DFT results

When Ba2CeMnO5 (Pnma) is calculated with hybrid DFT (HSE06), the calculated minimum direct energy gap is 2.93 eV, the mass per unit volume is 5.93 g/cc and the signed distance to the hull of all other phases (positive above) is 13 meV/atom.
We ran spin-polarised G₀W₀@r2SCAN on MgO3V (Cmcm) (start: r²SCAN) and found that its energy separation from the CBM up to the lowest empty d state in one-shot GW on r2SCAN is 0.00 eV.
We ran DFT (r2SCAN) on HgLi2O4Si (I-42m) and found that its magnetic moment is 0.00 Bohr magnetons per atom.
When ordered Mg0.8Zn0.2O (C2/m) is calculated with DFT (r2SCAN), the shear modulus is 119 GPa and the modulus of elasticity in tension is 291 GPa.
We ran DFT (r2SCAN) on Rb2Ba2O3 (R-3m) and found that its calculated band-gap energy is 0.96 eV.
We ran r2SCAN+rVV10 on Ga8BiAs7 (F-43m) and found that its mass per unit volume is 5.70 g/cc and its cohesive energy per atom is 3.36 eV atom⁻¹.
We ran hybrid DFT (HSE06) on O3ScV (Ibca) and found that its calculated minimum direct energy gap is 2.54 eV, its mass per unit volume is 4.32 g/cc and its signed distance to the hull of all other phases (positive above) is 11 meV/atom.
When Sc4SbTe3 (I4/mmm) is calculated with DFT (r2SCAN), the V/N is 25.5 A^3/atom.
When Mn2NaO4 (Pnma) is calculated with hybrid DFT (HSE06), the calculated minimum direct energy gap is 2.16 eV.
When bixbyite-type iron(III) oxide is calculated with r2SCAN+U, the magnetic moment is 0.00 Bohr magnetons per atom. In the lab, Fe2O3 (maghemite (γ)) shows a saturation moment per atom of 0.476 μB (0 K).
We ran r2SCAN+U+rVV10 on Gd3CuO6 (P-1) and found that its calculated minimum direct energy gap is 1.26 eV.
When Bi2O6Sr (P-31m) is calculated with an optimally tuned hybrid (PBE-based, with a spin-orbit correction), the calculated difference between the minimum direct gap and the fundamental gap with the optimally tuned hybrid functional is 0.15 eV.
We ran DFT (r2SCAN) on FeGa2Hf6 (P-62m) and found that its tensile strain at maximum stress is 6 % and its σ_ideal (tension ∥ c) is 3.92 GPa.
We ran HSE06+D3 on O3SnZr (R-3) and found that its calculated minimum direct energy gap is 3.70 eV, its mass per unit volume is 5.16 g/cc and its signed distance to the hull of all other phases (positive above) is 187 meV/atom.
When AlB2Co5Zr2 (P4/mbm) is calculated with DFT (r2SCAN), the V/N is 11.5 A^3/atom.
We ran GW (G₀W₀@HSE06) on In5P3S3 (Cm) and found that its calculated band-gap energy is 2.13 eV.